Simulation summary

crystal  symmetry  system  method  remark  E_f [eV]
Zn6S2Se3Te  #115  neutral Zn vacancy (V_Zn) (site 2 of 3), 24-atom supercell, referenced to the pure elements  GGA-PBEsol  doubtful: the cell, or its vacuum, may be too small for this result  2.1
Zr3Ta5C8  #8  neutral interstitial O atom (O_i), 48-atom supercell, referenced to the pure elements  rMS-RPBEl  doubtful: it includes the strain energy of another functional's geometry  1.7